First-principles data

Q: What does PBEsol give for Mg₁₂RhIn₃ (space group P4/mmm)?
A: The DOS within ~0.4 eV of EF is 0.437 states/eV per atom.

Q: What does MS-PBEl give for the (010) surface plane of Ba₂SbSnP (space group P2₁/m) (film 9.2 angstroms in thickness)?
A: The IP is 3.48 eV.

Q: What does vdW-DF3-opt1 give for Ti₈Nb (space group I4/mmm) (remark: doubtful: it includes the strain energy of another functional's geometry)?
A: The heat of formation is 0.08 eV/atom.

Q: What does r2SCAN give for Ti_{Ca} in CaMgY₂Au₄ (space group R-3m) (sublattice concentration 1/4)?
A: The DOS within ~0.4 eV of EF is 0.540 states/eV per atom.

Q: What does rMS-RPBEl give for Zr2VAl3 (space group R-3m)?
A: The DOS within ~0.4 eV of EF is 0.854 states/eV per atom.

Task: estimate the rev-vdW-DF2 result for the (001) surface plane of MgY₆Ru₅ (space group Immm) (film 21.6 angstroms in thickness).
Answer: DOS within ~0.2 eV of EF 0.744 states/eV per atom

Q: What does r²SCAN+SOC give for the (110) surface of Cs2HgF6 (space group Fm-3m) (6.4 Å film) (remark: doubtful: it includes the strain energy of another functional's geometry)?
A: The E_surf is 0.14 J/m2.

Q: What does PET-MAD-S 1.6+D3(BJ) (machine-learned potential) give for KRbGeI4 (space group Cmcm)?
A: The G_Hill is 6.74 GPa, the isotropic Young's modulus in the Voigt–Reuss–Hill (VRH) scheme is 17.64 GPa, the frequency of the highest optical mode at Γ in the computed cell is 153.8 1/cm, the Poisson's ratio (Hill) is 0.308, the polycrystalline P-wave velocity is 2.498 km s⁻¹ and the aggregate shear-wave velocity VS is 1.317 km s⁻¹.

Task: estimate the HSE06 result for In substituting for Ge in Mg2Co2Ge (space group P4/mbm) (25% In) (remark: doubtful: this method may have relaxed the cell to another structure than the given one).
Answer: DOS within ~0.4 eV of EF 0.317 states/eV per atom, spin polarisation in the vicinity of the Fermi level -27.77 %, total spin magnetic moment of the cell 14.19 μB and largest on-site spin moment 1.924 μB

Q: What does MACE-MPA-0+D3(BJ) (machine-learned potential) give for Cu₃VSeS₃ (space group R3m)?
A: The aggregate shear-wave velocity VS is 2.606 km s⁻¹ and the θD^el is 321.1 K.

Q: What does HSE06 give for Ga₇P₃As₂Sb₂ (space group Cm)?
A: The calculated E_gap (HOMO-LUMO) is 0.101 eV.

Task: estimate the MACE-MPA-0 (machine-learned potential) result for Nb4Mo3Ni (space group Pmmm).
Answer: volume 16.4 A^3/atom

Q: What does r2SCAN give for Se_{O} in wurtzite ZnO (space group P6₃mc) (sublattice concentration 1/24)?
A: The unit-cell edge length a is 3.263 Å, the c lattice constant is 5.266 Å, the doped-site bond distance d_avg, averaged over the 4 nearest neighbours is 2.343 Å and the relative change in mean atomic volume is 2.759 %.

Q: What does HSE06 give for CsNaTlBi (space group R3m)?
A: The unit-cell edge length a is 5.326 Å, the c lattice constant is 20.49 Å, the crystallographic density Dx is 5.633 g cm⁻³, the mean nearest-neighbor separation is 3.371 Å and the average distance from Bi to its 6 nearest neighbors is 3.246 Å.

Task: estimate the HISS result for a freestanding sheet of Pt₃SeS₅ (remark: doubtful).
Answer: conduction band minimum below the vacuum level 4.09 eV

Task: estimate the optB88-vdW result for neutral V_{Mg} (14-fold site) in Mg₂Pd (space group I4₁/amd) (48-atom supercell, Mg-rich conditions) (remark: doubtful: it includes the strain energy of another functional's geometry).
Answer: formation energy E_f 1.42 eV